Simulation summary

Calculations on C2CdInSc (P-4m2) with PBE yield a density of 5.602 g/cm³, a mean distance to the nearest neighbour of 2.368 Å, a lattice constant a of 3.973 Å, a lattice constant c of 5.562 Å and a mean distance from the Cd site to its 4 nearest neighbours of 2.327 Å.
Calculations on Ga2NP (P3m1) with r²SCAN+rVV10 yield a volume of 15.5 Å³/atom.
Calculations on Al2O6SiZn (P-3m1) (pressure: 4.5 GPa) with r²SCAN+D4 yield a calculated band gap of 1.28 eV.
Calculations on Co4GeHgMn2 (R-3m) with LDA yield a formation energy of 0.04 eV/atom.